Q: What does r2SCAN+U give for orthorhombic Ba$_{4}$CoNbO$_{8}$ (Cmmm)?
A: The calculated direct gap E$_{g}$^dir is 1.84 eV.

Task: estimate the DFT (r2SCAN) result for monoclinic CuMg$_{2}$O$_{3}$ (C2/m).
Answer: calculated direct gap E$_{g}$^dir 1.20 eV

Q: What does DFT (r2SCAN) give for orthorhombic BaO$_{2}$Pd (Cmcm)?
A: The calculated direct gap E$_{g}$^dir is 2.26 eV.

Task: estimate the DFT (r2SCAN) result for monoclinic Ho$_{2}$O$_{2}$(SO$_{4}$) (holmium oxysulfate) (C2/c) (remark: 4f levels left out).
Answer: calculated direct gap E$_{g}$^dir 6.16 eV

Task: estimate the r2SCAN+U result for RbVF4 (Cmmm).
Answer: calculated direct gap E$_{g}$^dir 1.75 eV

Q: What does DFT (r2SCAN) give for trigonal F$_{6}$KPuSr (P$\bar{3}$1c)?
A: The calculated direct gap E$_{g}$^dir is 1.26 eV and the calculated band gap with SOC is 1.16 eV.

Task: estimate the DFT (r2SCAN) result for orthorhombic ClO$_{4}$Sr$_{2}$V (Pbcm).
Answer: calculated direct gap E$_{g}$^dir 4.18 eV

Task: estimate the DFT (r2SCAN) result for orthorhombic Zn$_{2}$NF (zinc nitride fluoride) (Pna2$_{1}$).
Answer: calculated direct gap E$_{g}$^dir 2.03 eV

Task: estimate the r2SCAN+rVV10 result for HgBeTe2 (Pna21).
Answer: calculated direct gap E$_{g}$^dir 1.44 eV and calculated band gap with SOC 1.16 eV

Q: What does DFT (r2SCAN) give for orthorhombic Ba$_{2}$Ga$_{2}$O$_{5}$ (Imma)?
A: The calculated direct gap E$_{g}$^dir is 1.78 eV.

Q: What does r2SCAN+rVV10 give for orthorhombic CsCu$_{2}$I$_{3}$ (Cmcm)?
A: The calculated direct gap E$_{g}$^dir is 2.35 eV and the calculated band gap with SOC is 2.28 eV.

Q: What does DFT (r2SCAN) give for orthorhombic N$_{3}$Sc$_{2}$Y (Immm)?
A: The calculated direct gap E$_{g}$^dir is 0.93 eV.

Q: What does DFT (r2SCAN) give for Sr2ScF7 (P21/c)?
A: The calculated direct gap E$_{g}$^dir is 7.20 eV.

Q: What does DFT (r2SCAN) give for MgHgS2 (R3m)?
A: The calculated direct gap E$_{g}$^dir is 1.13 eV and the calculated band gap with SOC is 1.10 eV.

Task: estimate the r2SCAN+rVV10 result for orthorhombic ZnC$_{4}$N$_{6}$ (zinc dicyanamide) (Pnma).
Answer: calculated direct gap E$_{g}$^dir 5.16 eV

Task: estimate the DFT (r2SCAN) result for monoclinic Ca$_{2}$O$_{9}$Rb$_{2}$Si$_{3}$ (Pc).
Answer: calculated direct gap E$_{g}$^dir 4.79 eV